When ZnBe$_{3}$SSe$_{3}$ [R3m, no. 160] is calculated with DFT-PBE (remark: without LO-TO splitting), the highest optical phonon frequency at Γ is 552 cm⁻¹.

We ran DFT-PBE on Pb2SeTe [R-3m] (-0.5% biaxial strain in the (0001) plane) (remark: without LO-TO splitting) and found that its highest optical phonon frequency at Γ is 119 cm⁻¹.

We ran DFT-PBEsol on a two-dimensional crystal of W$_{2}$Se$_{3}$S (remark: without LO-TO splitting) and found that its highest optical phonon frequency at Γ is 395 cm⁻¹.

We ran RPBE on In$_{2}$Pt [Fm-3m, no. 225] (remark: without LO-TO splitting) and found that its highest optical phonon frequency at Γ is 126 cm⁻¹.